Computed values

Compound & Space group & System & Functional & Remark & Result \\
\hline
CaPtZnAl2 & I4mm & Au substituting for Zn, 1 in 9 & r²SCAN & - & density of states within about 0.4 eV of the Fermi energy 0.459 states/eV per atom \\
Ta2GaC MAX phase & P63/mmc & Zn substituting for Ga, 1 in 8 & r2SCAN+SOC & - & density of states within about 0.4 eV of the Fermi energy 0.338 states/eV per atom \\
ordered GeS0.125Se0.875 & Pm & selenium-site iodine (site 3 of 5), 1 out of 14 & r2SCAN+rVV10 & - & substitution energy E_sub 1.05 eV \\
ordered In0.8Ga0.2P0.8Sb0.2 & Imm2 & - & r²SCAN & - & Voigt–Reuss–Hill shear modulus 32.98 GPa; E_VRH 84.54 GPa; Voigt-Reuss-Hill Poisson ratio ν_VRH 0.282; Vickers hardness H_V from an empirical formula 4.980 GPa; longitudinal wave speed c_L in a polycrystal 4.708 km/s \\
PbMn2O6 & P-31m & (11-20) facet, t_film = 9.8 Å & r²SCAN & not the ground state & net magnetization 0.56 μB per atom \\
CoNi5 & Cmmm & (100) surface, 10.4 Å film & HSE & doubtful: it includes the strain energy of another functional's geometry & surface energy 1.91 J m⁻² \\
ZnSO4 & Pnma & As substituting for O (site 2 of 3), 6.25% As & HSE & doubtful & computed largest energy gap near the Fermi level 2.140 eV \\
HfPd4Al3 & R-3m & - & r2SCAN+rVV10 & - & density of states within about 0.4 eV of the Fermi energy 0.423 states/eV per atom \\
zinc gallium selenide & Fd-3m & - & MACE-MPA-0+D3(BJ) (machine-learned potential) & - & average volume per atom 21.6 A^3/atom \\
NbFe2In & Fm-3m & (110) surface, 6.4 Å film & GGA-PBEsol & - & surface energy 2.23 J m⁻² \\
AsNbO4 & P-1 & - & DFT-LDA & - & harmonic average of the effective mass of holes over crystal directions 1.676 m_0 \\
ordered CdS0.25Se0.625Te0.125 & Cm & neutral vacancy on the selenium sublattice (site 2 of 5), 32 atoms per supercell & HSE & - & computed largest energy gap near the Fermi level 1.489 eV; computed E_gap (HOMO-LUMO) 1.489 eV \\
Hf2ZrS2Se4 & - & neutral sulfur on the selenium site (next to 2 Hf and 1 Zr) in a sheet, 27 atoms per supercell & HSE & - & VBM depth below vacuum 6.43 eV \\
barium copper sulfur fluoride & - & slab model of the (100) surface, thickness ≈ 8 Å, H substituted for the outermost F & HSE & - & computed minimum vertical band gap 2.861 eV \\
K4FeOsRu2O12 & R3m & - & r²SCAN & - & largest atomic spin magnetic moment 3.955 Bohr magnetons \\
Mg3CuAl3Ge2 & P-62m & (10-10) surface, 17.4 Å film & r2SCAN-L & - & work function 3.88 eV \\